Relaxed structures from a DFT study of Sc on Si's site at the C core of the basal 30° Shockley partial in SiC (P63mc)

They can include metastable forms and reference structures, such as a clean host or a free molecule. Learned potentials proposed many of the starting structures, and made any amorphous part.

The defect in the dipole's cell (C448ScSi447, net moment 1 μB), relaxed in r2SCAN:
896
Lattice="19.1785 -20.1684 -0.681 18.2296 20.1684 0.7312 0 0 12.3107" pbc="T T T"
Si 17.138 0.307 0.034
Si 20.818 -2.2 0.135
C 15.388 -0.337 0.094
Sc 11.77 0.312 0.141
C 17.269 -17.957 0.191
Si 20.832 -17.33 0.195
C 20.885 -15.441 0.248
C 20.899 -5.354 0.244
Si 19.107 -4.73 0.233
C 19.054 -2.836 0.163
C 24.433 -2.799 0.186
Si 15.491 -2.225 0.201
Si 26.209 -2.136 0.197
C 15.552 -15.436 0.286
Si 19.111 -14.809 0.26
C 19.14 -12.914 0.291
C 24.497 -12.92 0.313
Si 15.585 -12.292 0.326
Si 20.924 -12.288 0.292
C 15.594 -10.409 0.327
C 20.932 -10.398 0.303
Si 17.37 -9.776 0.304
Si 22.713 -9.76 0.323
C 17.365 -7.884 0.287
C 22.707 -7.859 0.317
Si 15.586 -7.267 0.303
Si 20.919 -7.244 0.285
C 15.567 -5.384 0.277
Si 13.787 -4.765 0.319
Si 24.474 -4.694 0.279
C 13.745 -2.877 0.29
Si 10.249 -2.401 0.344
C 13.806 -12.907 0.366
Si 26.284 -12.295 0.358
C 10.257 -10.395 0.43
C 26.285 -10.394 0.384
Si 12.038 -9.781 0.379
Si 28.069 -9.76 0.449
C 12.035 -7.901 0.361
Si 10.255 -7.296 0.422
Si 26.285 -7.207 0.391
C 10.251 -5.423 0.427
C 26.281 -5.296 0.358
C 28.066 -7.849 0.476
Si 8.475 -4.806 0.503
Si 29.896 -4.696 0.543
C 8.47 -2.928 0.545
C 31.674 -5.347 0.596
C 29.941 -2.799 0.603
Si 8.6 0.288 0.605
C 3.22 -2.844 0.667
Si 4.997 -2.222 0.653
Si 31.754 -2.19 0.689
C 5.069 -0.325 0.752
C 31.881 -0.296 0.837
Si 3.319 0.315 0.779
Si 35.42 0.321 0.837
Si 30.143 0.344 0.91
C 3.422 2.205 0.872
Si 7.038 2.805 0.934
C 8.843 2.138 0.973
C 30.202 2.242 1.025
Si 33.739 2.844 0.961
C 7.082 4.699 0.991
Si 5.296 5.346 0.963
Si 28.479 2.97 1.142
Si 10.691 5.319 1.111
Si 32.017 5.372 1.07
C 10.686 7.229 1.119
C 28.49 4.826 1.164
Si 26.709 5.418 1.241
C 26.708 7.295 1.233
Si 12.472 7.863 1.201
Si 28.487 7.9 1.174
C 12.464 9.762 1.213
Si 24.926 10.396 1.23
C 24.929 12.278 1.226
Si 12.473 12.927 1.246
C 24.997 2.252 1.315
Si 12.507 2.837 1.325
C 12.499 4.726 1.258
C 23.181 4.752 1.321
Si 16.073 5.349 1.32
Si 21.402 5.372 1.341
C 16.05 7.248 1.279
C 21.383 7.264 1.308
Si 17.826 7.876 1.301
Si 23.153 7.895 1.284
C 17.818 9.766 1.291
C 23.149 9.775 1.267
Si 14.249 10.394 1.259
Si 19.597 10.399 1.292
C 14.254 12.295 1.28
C 19.604 12.293 1.3
Si 17.828 12.916 1.308
Si 23.159 12.907 1.272
C 17.854 14.806 1.339
C 23.175 14.791 1.303
Si 16.082 15.44 1.338
Si 21.41 15.431 1.338
Si 25.072 0.353 1.437
C 14.315 2.177 1.408
C 19.703 2.215 1.426
Si 17.912 2.834 1.423
Si 23.222 2.864 1.371
C 17.862 4.725 1.354
C 16.133 17.335 1.4
Si 17.923 17.964 1.417
C 23.343 -0.297 1.527
Si 19.806 0.319 1.535
C 18.003 19.86 1.495
C 18.06 -0.325 1.577
Si 14.447 0.266 1.631
C 19.93 -17.959 1.72
Si 18.165 -17.329 1.739
C 16.397 -2.854 1.74
C 21.731 -2.823 1.697
Si 18.151 -2.213 1.69
Si 23.501 -2.181 1.69
C 18.214 -15.44 1.793
Si 16.445 -14.807 1.824
Si 21.789 -14.813 1.797
C 21.817 -12.914 1.828
Si 18.251 -12.292 1.835
C 18.261 -10.405 1.841
Si 20.039 -9.768 1.839
C 20.033 -7.873 1.826
Si 18.25 -7.256 1.819
C 18.229 -5.369 1.784
C 23.583 -5.333 1.82
Si 16.444 -4.746 1.799
Si 21.783 -4.717 1.777
C 27.208 -2.719 1.816
C 16.471 -12.916 1.856
Si 12.924 -12.28 1.916
Si 23.604 -12.289 1.85
C 12.928 -10.403 1.909
C 23.609 -10.393 1.868
Si 14.704 -9.778 1.869
Si 25.392 -9.754 1.913
C 14.698 -7.889 1.851
C 25.388 -7.843 1.92
Si 12.917 -7.276 1.889
Si 23.598 -7.227 1.861
C 12.9 -5.393 1.878
Si 27.192 -4.651 1.903
Si 12.858 -2.274 1.859
C 12.755 -0.463 1.883
Si 9.365 -9.78 1.978
C 9.363 -7.904 1.967
Si 7.59 -7.284 2.028
Si 28.966 -7.219 2.032
Si 11.119 -4.779 1.956
C 11.073 -2.855 1.964
C 7.597 -5.409 2.054
C 28.976 -5.314 2.05
Si 5.839 -4.753 2.109
Si 7.664 -2.264 2.126
Si 29.052 -2.158 2.144
Si 32.582 -4.72 2.159
C 5.876 -2.856 2.167
C 32.633 -2.823 2.227
Si 2.348 -2.208 2.217
C 7.822 -0.365 2.199
Si 34.432 -2.2 2.266
C 2.418 -0.313 2.295
Si 0.665 0.32 2.317
Si 6.016 0.293 2.283
Si 27.636 0.55 2.347
C 34.521 -0.306 2.365
Si 32.762 0.329 2.402
C 6.122 2.18 2.441
Si 4.339 2.825 2.429
C 29.275 -0.293 2.455
C 32.845 2.219 2.496
C 4.391 4.716 2.486
Si 9.783 2.73 2.613
Si 31.092 2.86 2.566
C 9.79 4.65 2.615
C 31.125 4.748 2.615
Si 7.999 5.317 2.554
C 8.006 7.229 2.58
Si 9.791 7.859 2.649
C 27.619 2.368 2.705
Si 29.369 5.416 2.695
C 29.376 7.292 2.705
C 9.786 9.763 2.677
Si 11.569 10.399 2.742
Si 25.851 2.917 2.825
C 25.826 4.79 2.798
Si 13.397 5.345 2.795
Si 24.053 5.396 2.844
C 13.377 7.244 2.758
C 18.72 7.255 2.847
C 24.042 7.281 2.821
Si 15.155 7.871 2.807
Si 20.492 7.883 2.844
Si 25.817 7.901 2.778
C 15.145 9.764 2.804
C 20.486 9.77 2.829
C 25.815 9.775 2.761
Si 16.926 10.396 2.827
Si 22.262 10.401 2.81
C 11.57 12.306 2.77
C 16.933 12.293 2.842
C 22.268 12.29 2.813
Si 15.154 12.918 2.829
Si 20.496 12.914 2.84
C 11.604 2.117 2.866
C 22.355 2.23 2.929
Si 15.227 2.816 2.938
C 15.187 4.711 2.86
C 20.525 4.735 2.891
Si 18.743 5.359 2.886
C 15.18 14.81 2.861
C 20.518 14.802 2.871
Si 18.75 15.436 2.888
C 18.796 17.331 2.946
C 26.055 -0.246 2.99
Si 22.446 0.335 3.046
C 17.032 2.203 2.971
Si 20.574 2.846 2.951
C 20.701 -0.312 3.094
Si 17.16 0.305 3.097
C 19.053 -2.836 3.243
Si 20.816 -2.2 3.215
C 15.43 -0.344 3.154
C 17.269 -17.957 3.268
Si 20.834 -17.332 3.27
C 20.886 -15.442 3.326
Si 19.112 -14.81 3.337
C 20.898 -5.354 3.323
Si 19.107 -4.731 3.311
C 24.45 -2.786 3.262
Si 15.5 -2.235 3.274
Si 26.237 -2.116 3.28
Si 11.83 0.219 3.335
C 15.552 -15.436 3.363
C 13.806 -12.907 3.443
C 19.14 -12.915 3.369
C 24.498 -12.92 3.39
Si 15.585 -12.292 3.402
Si 20.924 -12.289 3.369
C 15.594 -10.409 3.402
C 20.932 -10.398 3.38
Si 17.371 -9.777 3.381
Si 22.713 -9.761 3.401
C 12.034 -7.901 3.439
C 17.367 -7.887 3.363
C 22.706 -7.861 3.395
Si 15.589 -7.272 3.381
Si 20.919 -7.244 3.363
C 15.573 -5.393 3.354
C 26.284 -5.296 3.434
Si 13.795 -4.784 3.405
Si 24.48 -4.688 3.356
C 13.763 -2.916 3.372
C 10.256 -10.394 3.508
C 26.287 -10.399 3.46
Si 12.037 -9.781 3.455
Si 28.07 -9.762 3.526
Si 10.254 -7.296 3.492
Si 26.285 -7.207 3.468
C 10.249 -5.426 3.502
C 28.067 -7.85 3.552
Si 8.479 -4.796 3.591
Si 29.894 -4.697 3.625
Si 10.235 -2.324 3.608
C 31.673 -5.347 3.674
C 8.477 -2.919 3.652
C 3.221 -2.843 3.739
C 29.937 -2.801 3.693
Si 5 -2.221 3.724
Si 31.749 -2.186 3.774
C 5.081 -0.325 3.795
Si 3.327 0.314 3.836
Si 8.606 0.265 3.847
C 31.861 -0.293 3.933
Si 35.423 0.321 3.916
C 3.426 2.203 3.947
Si 30.102 0.352 4.005
Si 7.036 2.807 4.02
Si 33.739 2.845 4.038
Si 5.298 5.347 4.04
C 8.812 2.141 4.078
C 30.204 2.24 4.11
C 7.081 4.699 4.071
Si 32.018 5.372 4.147
Si 7.11 7.866 4.115
C 10.228 -0.513 4.173
Si 28.473 2.926 4.229
C 28.485 4.801 4.245
Si 10.7 5.301 4.188
C 10.69 7.217 4.194
C 12.501 4.686 4.317
Si 26.711 5.413 4.319
C 26.708 7.292 4.31
Si 12.473 7.86 4.279
Si 28.486 7.902 4.252
C 12.464 9.76 4.291
C 23.149 9.775 4.344
Si 14.249 10.393 4.336
Si 24.926 10.396 4.307
C 24.929 12.278 4.305
Si 12.473 12.927 4.324
Si 23.159 12.907 4.348
C 24.997 2.261 4.389
Si 12.537 2.788 4.407
Si 23.223 2.865 4.446
C 17.863 4.724 4.433
C 23.181 4.753 4.398
Si 16.074 5.346 4.398
Si 21.403 5.372 4.418
C 16.051 7.245 4.356
C 21.383 7.265 4.385
Si 17.827 7.875 4.379
Si 23.153 7.895 4.361
C 17.818 9.766 4.368
Si 19.596 10.398 4.37
C 14.254 12.294 4.358
C 19.604 12.293 4.378
Si 17.828 12.916 4.386
C 17.854 14.806 4.418
C 23.175 14.792 4.377
Si 16.082 15.439 4.416
Si 21.411 15.431 4.414
Si 25.113 0.37 4.497
C 14.355 2.184 4.488
C 19.702 2.215 4.505
Si 17.911 2.833 4.501
C 16.134 17.334 4.477
Si 17.923 17.964 4.495
C 23.365 -0.288 4.587
Si 19.803 0.319 4.617
C 18.003 19.859 4.575
C 18.053 -0.323 4.662
Si 14.547 0.288 4.674
C 19.933 -17.96 4.797
Si 18.166 -17.33 4.816
C 16.394 -2.851 4.822
C 21.737 -2.82 4.771
Si 18.15 -2.212 4.77
Si 23.507 -2.173 4.762
C 12.861 -0.376 4.804
C 18.215 -15.441 4.871
Si 16.445 -14.808 4.902
Si 21.788 -14.81 4.875
C 16.47 -12.915 4.934
C 21.816 -12.913 4.906
Si 18.251 -12.292 4.913
Si 23.605 -12.291 4.928
C 18.26 -10.405 4.919
C 23.609 -10.394 4.946
Si 14.709 -9.784 4.947
Si 20.039 -9.769 4.917
C 14.708 -7.902 4.929
C 20.032 -7.874 4.904
Si 18.249 -7.256 4.897
Si 23.598 -7.228 4.937
C 18.228 -5.369 4.863
C 23.584 -5.333 4.894
Si 16.443 -4.745 4.878
Si 21.786 -4.716 4.853
C 27.199 -2.729 4.897
Si 12.887 -2.274 4.901
Si 12.924 -12.279 4.993
C 12.929 -10.403 4.987
Si 25.393 -9.755 4.989
C 9.365 -7.896 5.046
C 25.389 -7.844 4.996
Si 12.931 -7.299 4.969
C 12.929 -5.436 4.958
Si 11.16 -4.846 5.026
Si 27.189 -4.655 4.981
C 11.173 -3.016 5.031
Si 9.365 -9.776 5.056
Si 7.589 -7.281 5.106
Si 28.965 -7.221 5.11
C 7.592 -5.407 5.131
C 28.974 -5.318 5.129
Si 5.83 -4.757 5.187
Si 32.584 -4.721 5.235
C 5.846 -2.869 5.246
Si 7.605 -2.251 5.204
Si 29.023 -2.146 5.223
C 32.638 -2.826 5.303
Si 2.355 -2.208 5.295
Si 34.434 -2.2 5.343
C 7.617 -0.356 5.296
C 2.439 -0.312 5.371
C 34.528 -0.306 5.44
Si 0.675 0.318 5.394
Si 5.931 0.306 5.369
C 29.162 -0.262 5.516
Si 32.774 0.331 5.471
C 6.1 2.191 5.521
Si 4.332 2.834 5.508
C 32.848 2.22 5.573
Si 31.096 2.862 5.64
C 4.387 4.723 5.563
Si 8.002 5.315 5.631
Si 9.802 2.745 5.68
C 9.796 4.657 5.694
C 31.126 4.749 5.692
C 8.007 7.227 5.659
Si 9.792 7.854 5.725
C 27.59 2.372 5.778
Si 29.371 5.418 5.764
C 13.372 7.231 5.831
C 29.377 7.293 5.779
C 9.786 9.761 5.753
C 25.816 9.776 5.838
Si 11.568 10.399 5.819
C 11.569 12.306 5.847
C 10.246 -0.519 5.909
C 11.636 2.153 5.942
Si 25.836 2.928 5.9
C 15.188 4.712 5.941
C 25.82 4.797 5.878
Si 13.391 5.325 5.87
Si 24.049 5.399 5.922
C 18.721 7.255 5.924
C 24.041 7.283 5.899
Si 15.153 7.866 5.883
Si 20.493 7.884 5.922
Si 25.817 7.901 5.855
C 15.143 9.76 5.881
C 20.486 9.771 5.907
Si 16.925 10.395 5.905
Si 22.262 10.402 5.888
C 16.932 12.292 5.919
C 22.269 12.292 5.891
Si 15.154 12.917 5.907
Si 20.497 12.915 5.918
C 15.18 14.809 5.939
C 20.52 14.803 5.949
C 25.948 -0.284 6.047
C 22.36 2.23 6.006
Si 15.234 2.82 6.024
Si 20.577 2.847 6.028
C 20.527 4.736 5.969
Si 18.745 5.36 5.963
Si 18.751 15.437 5.966
C 18.8 17.332 6.024
Si 22.46 0.335 6.114
Si 27.59 0.554 6.142
C 17.034 2.204 6.054
C 20.714 -0.312 6.167
Si 11.872 0.262 6.218
Si 17.153 0.308 6.19
C 17.269 -17.958 6.347
Si 20.833 -17.331 6.349
C 19.059 -2.836 6.319
C 24.433 -2.799 6.341
Si 20.822 -2.199 6.291
C 15.406 -0.336 6.252
C 15.552 -15.437 6.441
C 20.886 -15.442 6.403
Si 19.112 -14.809 6.415
C 19.141 -12.915 6.446
Si 20.924 -12.289 6.446
C 17.365 -7.884 6.443
Si 20.92 -7.244 6.44
C 15.567 -5.384 6.433
C 20.9 -5.354 6.4
Si 19.109 -4.731 6.388
Si 24.474 -4.694 6.434
C 13.75 -2.874 6.448
Si 15.5 -2.226 6.358
Si 26.209 -2.136 6.352
C 13.806 -12.907 6.521
C 24.5 -12.923 6.468
Si 15.585 -12.292 6.482
C 15.594 -10.409 6.483
C 20.932 -10.398 6.458
C 26.287 -10.398 6.537
Si 12.037 -9.782 6.535
Si 17.37 -9.776 6.459
Si 22.713 -9.76 6.478
C 12.033 -7.903 6.518
C 22.707 -7.86 6.472
Si 15.585 -7.267 6.458
Si 26.285 -7.207 6.546
C 26.281 -5.296 6.513
Si 13.787 -4.766 6.477
Si 10.256 -2.322 6.499
C 10.256 -10.396 6.585
Si 28.07 -9.761 6.602
C 28.066 -7.85 6.63
Si 10.254 -7.292 6.578
C 10.251 -5.419 6.584
Si 8.482 -4.787 6.656
Si 29.896 -4.696 6.698
C 8.49 -2.908 6.697
Si 8.672 0.252 6.745
C 31.674 -5.347 6.751
C 3.222 -2.844 6.823
C 29.941 -2.799 6.758
Si 5 -2.221 6.808
Si 31.754 -2.19 6.845
C 5.076 -0.326 6.905
Si 3.325 0.314 6.933
C 31.88 -0.296 6.992
Si 35.421 0.321 6.993
C 3.424 2.204 7.027
Si 30.142 0.344 7.066
C 8.846 2.12 7.137
Si 7.05 2.793 7.088
Si 33.739 2.844 7.117
C 7.088 4.69 7.147
Si 5.301 5.342 7.117
C 30.202 2.242 7.181
Si 32.017 5.372 7.226
Si 7.11 7.866 7.192
Si 28.479 2.97 7.298
C 28.49 4.825 7.319
Si 10.698 5.304 7.27
C 10.689 7.22 7.274
Si 28.487 7.9 7.329
C 12.496 4.689 7.403
Si 26.709 5.418 7.396
C 16.053 7.248 7.433
C 26.707 7.295 7.388
Si 12.473 7.862 7.352
Si 23.153 7.895 7.44
C 12.464 9.762 7.366
C 17.818 9.766 7.446
C 23.149 9.776 7.422
Si 14.249 10.394 7.413
Si 19.597 10.399 7.447
Si 24.926 10.397 7.385
C 14.254 12.294 7.435
C 24.929 12.279 7.382
Si 12.473 12.927 7.401
Si 23.159 12.908 7.427
C 24.997 2.252 7.471
Si 12.523 2.788 7.496
Si 23.222 2.864 7.527
C 17.865 4.726 7.509
C 23.181 4.752 7.477
Si 16.077 5.35 7.476
Si 21.402 5.372 7.497
C 21.383 7.264 7.464
Si 17.828 7.876 7.456
C 19.604 12.293 7.455
Si 17.828 12.916 7.463
C 17.854 14.806 7.494
C 23.176 14.792 7.459
Si 16.082 15.44 7.493
Si 21.411 15.431 7.494
Si 25.074 0.353 7.593
C 14.338 2.188 7.571
C 19.706 2.216 7.582
Si 17.916 2.836 7.58
C 16.133 17.335 7.555
Si 17.923 17.964 7.572
C 18.069 -0.323 7.731
C 23.344 -0.297 7.683
Si 19.812 0.32 7.691
C 18.003 19.86 7.651
Si 18.156 -2.212 7.846
Si 23.502 -2.18 7.846
C 12.659 -0.353 7.849
Si 14.458 0.295 7.759
C 19.93 -17.959 7.874
Si 18.165 -17.329 7.894
C 18.214 -15.44 7.948
C 18.23 -5.368 7.939
Si 21.784 -4.717 7.932
C 16.402 -2.852 7.895
C 21.733 -2.822 7.853
Si 16.445 -14.807 7.98
Si 21.789 -14.813 7.951
C 16.471 -12.916 8.011
C 21.817 -12.915 7.983
Si 18.251 -12.292 7.99
Si 23.604 -12.289 8.003
C 18.261 -10.405 7.996
C 23.609 -10.393 8.022
Si 14.704 -9.777 8.025
Si 20.039 -9.768 7.994
C 14.697 -7.888 8.006
C 20.033 -7.873 7.981
Si 12.915 -7.276 8.043
Si 18.25 -7.256 7.974
Si 23.598 -7.227 8.016
C 12.897 -5.392 8.029
C 23.583 -5.333 7.975
Si 16.446 -4.744 7.954
C 27.208 -2.719 7.971
Si 12.84 -2.239 7.976
Si 12.924 -12.28 8.071
C 12.928 -10.404 8.065
Si 9.364 -9.78 8.133
Si 25.392 -9.753 8.066
C 9.362 -7.904 8.121
C 25.388 -7.843 8.073
Si 11.12 -4.768 8.104
Si 27.192 -4.651 8.058
C 11.076 -2.839 8.111
Si 7.59 -7.279 8.181
Si 28.966 -7.219 8.187
C 7.6 -5.401 8.206
C 28.976 -5.314 8.205
Si 5.84 -4.75 8.264
Si 32.582 -4.72 8.314
C 5.88 -2.854 8.322
Si 7.67 -2.258 8.276
Si 29.052 -2.158 8.299
C 32.633 -2.823 8.382
Si 2.348 -2.208 8.372
Si 34.432 -2.2 8.421
C 7.832 -0.363 8.351
C 2.42 -0.313 8.448
Si 6.024 0.293 8.432
C 34.521 -0.306 8.521
Si 0.666 0.32 8.471
Si 27.636 0.55 8.503
C 29.275 -0.293 8.61
Si 32.762 0.329 8.557
C 6.122 2.179 8.596
Si 4.34 2.824 8.582
C 4.391 4.716 8.64
C 32.845 2.218 8.651
Si 31.092 2.86 8.722
Si 7.998 5.319 8.71
C 8.005 7.231 8.737
Si 9.781 2.739 8.764
C 9.788 4.657 8.773
C 31.125 4.748 8.77
Si 9.79 7.861 8.802
C 9.785 9.765 8.83
C 27.619 2.368 8.861
Si 13.398 5.351 8.937
Si 29.369 5.416 8.85
C 13.377 7.249 8.902
C 29.376 7.292 8.86
Si 25.817 7.901 8.933
C 25.815 9.775 8.916
Si 11.569 10.399 8.896
C 11.57 12.306 8.925
C 11.601 2.139 9.037
Si 25.851 2.917 8.98
C 15.189 4.718 9.014
C 20.526 4.736 9.047
C 25.826 4.79 8.954
Si 18.743 5.36 9.042
Si 24.053 5.396 9
C 18.72 7.255 9.003
C 24.042 7.281 8.976
Si 15.156 7.873 8.959
Si 20.492 7.884 9
C 15.146 9.765 8.959
C 20.486 9.771 8.984
Si 16.927 10.397 8.982
Si 22.262 10.401 8.965
C 16.933 12.294 8.997
C 22.268 12.29 8.968
Si 15.154 12.918 8.984
Si 20.496 12.915 8.995
C 15.179 14.81 9.017
C 20.518 14.802 9.026
Si 18.75 15.436 9.043
C 26.055 -0.246 9.146
C 17.035 2.206 9.127
C 22.355 2.23 9.085
Si 15.233 2.825 9.102
Si 20.575 2.847 9.107
C 18.796 17.331 9.101
Si 17.158 0.309 9.242
Si 22.447 0.335 9.203
C 15.421 -0.336 9.283
C 20.702 -0.311 9.25
C 17.269 -17.957 9.424
Si 20.833 -17.331 9.425
C 19.054 -2.836 9.399
C 24.45 -2.786 9.418
Si 15.498 -2.226 9.419
Si 20.817 -2.199 9.371
Si 26.237 -2.116 9.436
C 15.552 -15.436 9.518
C 20.886 -15.441 9.48
Si 19.112 -14.809 9.492
C 19.14 -12.915 9.524
C 24.495 -12.917 9.544
Si 20.924 -12.288 9.524
C 20.932 -10.398 9.535
Si 17.371 -9.776 9.536
C 17.366 -7.885 9.518
Si 15.587 -7.268 9.535
Si 20.919 -7.244 9.519
C 15.57 -5.387 9.506
C 20.898 -5.354 9.479
Si 13.792 -4.772 9.544
Si 19.107 -4.73 9.467
Si 24.48 -4.687 9.511
C 13.754 -2.891 9.493
Si 11.83 0.259 9.452
C 13.807 -12.907 9.599
Si 15.585 -12.292 9.558
Si 26.284 -12.294 9.588
C 15.594 -10.409 9.557
C 26.285 -10.393 9.613
Si 12.037 -9.781 9.61
Si 22.713 -9.761 9.556
C 12.034 -7.9 9.594
C 22.706 -7.861 9.55
Si 10.254 -7.295 9.645
Si 26.285 -7.207 9.622
C 26.283 -5.296 9.589
C 10.256 -10.394 9.663
Si 28.07 -9.759 9.68
C 28.067 -7.849 9.707
C 10.25 -5.423 9.652
Si 8.481 -4.795 9.745
C 31.673 -5.347 9.829
Si 29.894 -4.697 9.78
C 8.482 -2.913 9.807
C 29.937 -2.801 9.849
Si 10.247 -2.337 9.751
C 3.221 -2.843 9.894
Si 4.999 -2.222 9.876
Si 31.749 -2.186 9.929
C 5.08 -0.325 9.947
Si 3.324 0.315 9.989
Si 8.582 0.292 9.987
C 31.861 -0.293 10.088
Si 35.423 0.321 10.07
C 3.425 2.204 10.101
Si 30.102 0.352 10.161
C 8.805 2.16 10.231
Si 7.028 2.818 10.171
Si 33.739 2.845 10.194
C 7.074 4.708 10.225
Si 5.293 5.351 10.194
C 30.204 2.239 10.265
Si 10.695 5.324 10.342
Si 32.018 5.372 10.303
C 10.687 7.233 10.348
C 10.2 -0.517 10.357
Si 28.474 2.926 10.384
C 28.485 4.801 10.401
Si 12.473 7.864 10.43
Si 28.487 7.902 10.407
C 12.465 9.763 10.444
C 24.997 2.261 10.545
C 12.506 4.734 10.454
Si 26.711 5.413 10.474
C 16.05 7.248 10.512
C 21.383 7.265 10.541
C 26.709 7.292 10.466
Si 17.826 7.876 10.534
Si 23.152 7.895 10.517
C 17.818 9.767 10.524
C 23.149 9.776 10.499
Si 14.25 10.395 10.491
Si 19.597 10.399 10.525
Si 24.926 10.397 10.461
C 14.254 12.296 10.513
C 19.604 12.293 10.533
C 24.929 12.279 10.457
Si 12.473 12.927 10.479
Si 17.829 12.916 10.541
Si 23.159 12.908 10.502
C 23.175 14.792 10.531
C 14.341 2.196 10.64
Si 12.518 2.848 10.561
Si 23.223 2.865 10.602
C 17.861 4.725 10.589
C 23.18 4.753 10.554
Si 16.072 5.348 10.555
Si 21.402 5.372 10.574
C 17.854 14.806 10.573
Si 16.082 15.439 10.571
Si 21.41 15.431 10.569
C 16.134 17.335 10.632
C 23.364 -0.288 10.743
Si 25.113 0.37 10.653
C 19.701 2.215 10.661
Si 17.91 2.834 10.659
Si 17.923 17.964 10.65
C 18.003 19.859 10.729
C 12.883 -0.416 10.814
C 18.042 -0.322 10.814
Si 14.532 0.29 10.81
Si 19.796 0.319 10.771
C 21.736 -2.82 10.927
Si 18.144 -2.211 10.924
Si 23.507 -2.173 10.918
C 19.932 -17.96 10.952
Si 18.166 -17.33 10.971
C 18.215 -15.441 11.026
Si 21.785 -14.808 11.03
C 18.225 -5.367 11.017
C 23.584 -5.333 11.049
Si 16.439 -4.742 11.031
Si 21.785 -4.716 11.009
C 16.386 -2.848 10.973
Si 12.89 -2.265 11.039
Si 16.445 -14.807 11.057
C 16.47 -12.915 11.089
C 21.815 -12.911 11.061
Si 12.924 -12.279 11.148
Si 18.251 -12.291 11.068
Si 23.603 -12.288 11.083
C 12.93 -10.402 11.142
C 18.26 -10.404 11.074
C 23.609 -10.392 11.102
Si 14.709 -9.783 11.102
Si 20.039 -9.768 11.072
Si 25.393 -9.753 11.145
C 14.709 -7.902 11.084
C 20.031 -7.873 11.059
Si 12.934 -7.297 11.121
Si 18.248 -7.255 11.052
Si 23.598 -7.227 11.092
C 12.935 -5.432 11.106
Si 27.189 -4.655 11.137
C 27.199 -2.729 11.052
Si 9.366 -9.776 11.211
C 9.365 -7.896 11.199
C 25.388 -7.842 11.152
Si 11.164 -4.856 11.176
C 11.179 -3.027 11.176
Si 7.588 -7.284 11.259
Si 28.965 -7.22 11.265
C 7.59 -5.41 11.283
C 28.974 -5.318 11.284
Si 5.828 -4.759 11.341
Si 32.584 -4.721 11.391
C 5.843 -2.87 11.4
Si 7.6 -2.258 11.357
Si 2.354 -2.208 11.45
Si 29.023 -2.146 11.378
C 7.594 -0.352 11.44
C 32.638 -2.826 11.458
Si 34.434 -2.2 11.498
C 2.437 -0.312 11.526
Si 0.673 0.318 11.549
Si 5.905 0.315 11.526
C 34.528 -0.306 11.595
Si 32.774 0.331 11.626
C 29.162 -0.262 11.671
C 6.095 2.197 11.676
C 32.848 2.22 11.728
Si 4.326 2.84 11.663
C 4.384 4.727 11.718
Si 9.788 2.816 11.824
Si 31.096 2.862 11.796
C 9.762 4.713 11.846
C 31.126 4.75 11.847
Si 7.985 5.344 11.785
C 7.996 7.247 11.814
C 10.001 -0.665 11.929
C 27.59 2.372 11.934
Si 29.371 5.418 11.919
C 29.377 7.294 11.934
Si 9.788 7.863 11.88
C 9.785 9.767 11.909
C 25.821 4.797 12.033
Si 13.391 5.343 12.021
C 13.373 7.244 11.987
Si 15.153 7.871 12.039
Si 25.817 7.902 12.01
C 15.144 9.764 12.037
C 25.816 9.777 11.993
Si 11.569 10.4 11.975
Si 22.262 10.402 12.043
C 11.57 12.306 12.003
C 22.269 12.292 12.046
C 11.584 2.385 12.058
Si 25.836 2.928 12.055
C 15.183 4.713 12.097
C 20.526 4.735 12.124
Si 18.743 5.36 12.119
Si 24.049 5.399 12.077
C 18.72 7.255 12.08
C 24.041 7.283 12.054
Si 20.492 7.884 12.078
C 20.486 9.771 12.062
Si 16.926 10.396 12.06
C 16.933 12.293 12.075
Si 15.154 12.918 12.062
Si 20.496 12.915 12.073
C 15.18 14.809 12.094
C 20.52 14.803 12.104
Si 18.751 15.437 12.121
C 25.948 -0.284 12.202
C 17.028 2.204 12.209
C 22.358 2.23 12.162
Si 15.223 2.816 12.177
Si 20.576 2.846 12.184
C 18.799 17.332 12.179
C 20.708 -0.312 12.322
Si 22.457 0.335 12.269
Si 27.59 0.554 12.298
